Calculated properties

* Ca2CuRh3Sb4 (P-4m2, no. 115), neutral Sb vacancy defect (VSb) (site 1 of 3), 30-atom cell, from the pure elements: MACE-MPA-0 (machine-learned potential) formation enthalpy 1.38 eV
* ilmenite-type CuO3V (R-3, no. 148), Ti-for-Cu substitution (Ti(Cu)), 1 in 8: r2SCAN+D3(BJ)-ATM net spin magnetic moment per cell 3 μ_B, maximum local spin moment 0.786 μ_B
* CoNi2AgAl4 (P4/mmm), neutral Al-on-Co antisite, 32-atom cell, from the pure elements: r²SCAN formation enthalpy 2.24 eV
* Bi3Sr2 (Pnna, no. 52), (001) surface plane, 6.6 Å film: r²SCAN specific surface energy 0.67 J m⁻²
* CdTe3Zn2 (Cmc21, no. 36), (100) surface plane, 6.6 Å film: GGA-PBEsol ionization potential 5.56 eV
* Au3Y4Zn (Pmm2, no. 25), neutral Au vacancy defect (VAu) (site 2 of 3), 32-atom cell, from the pure elements: MACE-MPA-0 (machine-learned potential) formation enthalpy 2.21 eV
* BaMnCoP2 (I-4m2): PET-OMat-S (machine-learned potential) (remark: without LO-TO splitting) top zone-centre optical mode 405 cm-1
* S4SnZr (Pmn21, no. 31), 2D slab, 1 layer: HSE CBM effective mass 0.31 mₑ
* CdPb2SeTe2 (C2/m, no. 12), (110) surface plane, 4.2 Å film: HSE EA 3.12 eV
* Co4MoNi2W (Cmmm, no. 65): rev-vdW-DF2 volume 11.5 Å^3/atom
* Ti3Pt3Ge2Si (Imm2): r2SCAN+SOC hole effective mass (harmonic mean over directions) 0.642 mₑ
* MgSn4Te5 (R-3m, no. 166): r²SCAN formation energy from the elements -0.39 eV per atom
* As2Ge2HfZr (P4mm, no. 99), neutral As vacancy defect (VAs) (5-fold site), 24-atom cell: TASK DOS near E_F (about ±0.4 eV) 0.316 states/eV per atom
* kesterite-type Cu2GeTe4Zn, B-for-Ge substitution (BGe), 1 in 4: r²SCAN cell parameter a 5.950 Å, c 11.91 Å, average distance from the dopant site to its 4 nearest neighbors 2.337 Å, relative change in mean atomic volume -3.050 %
* Li4MoO5 (P-1, no. 2), H-for-O substitution (HO) (site 2 of 5), 1 in 20: r2SCAN+D3(BJ)-ATM net spin magnetic moment per cell 1 μ_B
* CsIF6 (R-3): HLE16 average high-frequency dielectric constant 2.096, direction-averaged n(0) 1.448, optical anisotropy Δn (n_e − n_o) 0.020
* Ag2RaSe4Si (I222, no. 23): r²SCAN formation energy from the elements -0.91 eV per atom
* rock-salt TiC (Fm-3m), Cr substituting for Ti, 12.5% Cr: DFT-LDA (remark: doubtful: the smearing may have much effect on the result) net spin magnetic moment per cell 0.000 μ_B, maximum local spin moment 0.000 μ_B
* HfS3Se3Zr2 (R3, no. 146), 2D slab, 1 layer: r2SCAN+D3(BJ) (remark: doubtful) EA 5.12 eV
* rutile IrO2, S-for-O substitution (SO), 1 in 16: MACE-MPA-0 (machine-learned potential) substitutional energy 2.06 eV
* AgBiLa2 (P4/mmm, no. 123), Cd-for-Ag substitution (CdAg), 1 in 8: AM05 (remark: doubtful: it includes the strain energy of another functional's geometry) substitutional energy -0.22 eV
* ordered AlP0.625Sb0.375 (Amm2, no. 38), Si-for-P substitution (SiP) (site 1 of 4), 1 in 20: GGA-PBEsol substitutional energy 1.78 eV
* mitrofanovite Pt3Te4 (R-3m, no. 166), Al-for-Pt substitution (AlPt) (next to 3 Pt and 3 Te), 1 in 12: r²SCAN substitutional energy 0.46 eV
* CaF8Mg3 (Immm, no. 71): r²SCAN elastic-constant Debye temperature T_D 520.9 K
* As7Ga6In (Cm, no. 8), Bi-for-As substitution (BiAs) (site 5 of 7), 1 in 21: HSE calculated max. energy gap near E_F 0.755 eV, calculated occupied-unoccupied gap 0.755 eV
* Cd2Hg3S3Se2 (Imm2, no. 44), (010) surface plane, 8.5 Å film: DFT-LDA calculated E_g 0.81 eV
* C15 Co2Ti, Rh-for-Ti substitution (RhTi), 1 in 8: GGA-PBEsol (remark: doubtful: the average over energy may be far from the value at the Fermi level itself, and can even change the other way) DOS near E_F (about ±0.4 eV) 1.411 states/eV per atom
* ordered BaSe0.5Te0.5 (P4/mmm, no. 123), (110) surface plane, 13.5 Å film: HISS+SOC EA 2.30 eV
* AlAu2Pd3 (C2/m, no. 12), neutral Au vacancy defect (VAu) (site 3 of 3), 36-atom cell, from the pure elements: BLYP (remark: doubtful: it includes the strain energy of another functional's geometry) formation enthalpy 0.31 eV
* Al5Mg7Sr (Cm, no. 8), neutral Al-on-Mg antisite defect (AlMg) (next to 4 Al, 9 Mg and 1 Sr), 26-atom cell: OFR2 DOS near E_F (about ±0.4 eV) 0.398 states/eV per atom
* Co2La (Fd-3m, no. 227), Al-for-Co substitution (AlCo), 1 in 16: GGA-PBEsol (remark: doubtful) DOS near E_F (about ±0.4 eV) 1.293 states/eV per atom, near-E_F spin polarization -19.08 %, net spin magnetic moment per cell 2.956 μ_B
* Br2INa (P63/mmc, no. 194), Se-for-Br substitution (SeBr), 1 in 16: PBEsol+SOC net spin magnetic moment per cell 0.949 μ_B, maximum local spin moment 0.231 μ_B, largest absolute orbital contribution to an atom's magnetic moment 0.198 μ_B